{"formula": "cubic ruthenium monoaluminide (RuAl)", "sg": "Pm-3m, No. 221", "case": "aluminum-on-ruthenium antisite", "xc": "PBEsol + dilute-defect thermodynamics with r2SCAN vibrations", "remark": "not checked against measurements; uses lower magnetic states in which it wasn't relaxed", "log10 ceq (per lattice site) at 400 °C, stoichiometric composition": -8.1, "log10 of the equilibrium defect concentration per lattice site at 400 °C with 0.2 at.% excess Al": -2.7, "log10 of the equilibrium defect concentration per lattice site at 400 °C with 0.2 at.% excess Ru": -13.4}
{"formula": "HfSi2", "sg": "Cmcm", "case": "interstitial Hf, in an open site, not as a dumbbell, lowest such form found", "xc": "PBEsol + dilute-defect thermodynamics with r2SCAN vibrations", "remark": "not checked against measurements", "log10 ceq (per lattice site) at 400 °C, stoichiometric composition": -42.5, "log10 of the equilibrium defect concentration per lattice site at 400 °C with 0.2 at.% excess Hf": -33.6, "log10 of the equilibrium defect concentration per lattice site at 400 °C with 0.2 at.% excess Si": -46.9}
{"formula": "PdSi", "sg": "Pnma", "case": "Si on Pd's site paired with interstitial Pd, lowest such form found", "xc": "RPBE + dilute-defect thermodynamics with r2SCAN vibrations", "remark": "not checked against measurements", "log10 ceq (per lattice site) at 400 °C, stoichiometric composition": -13.9, "log10 of the equilibrium defect concentration per lattice site at 400 °C with 0.2 at.% excess Pd": -17.4, "log10 of the equilibrium defect concentration per lattice site at 400 °C with 0.2 at.% excess Si": -11.2}
{"formula": "orthorhombic hafnium monosilicide (HfSi)", "sg": "Pnma, No. 62", "case": "vacancy on the hafnium sublattice", "xc": "r2SCAN + dilute-defect thermodynamics with r2SCAN vibrations", "remark": "this method missed its lab check on diffusion in compounds", "log10 ceq (per lattice site) at 400 °C, stoichiometric composition": -16.4, "log10 of the equilibrium defect concentration per lattice site at 400 °C with 0.2 at.% excess Hf": -30.4, "log10 of the equilibrium defect concentration per lattice site at 400 °C with 0.2 at.% excess Si": -5.9}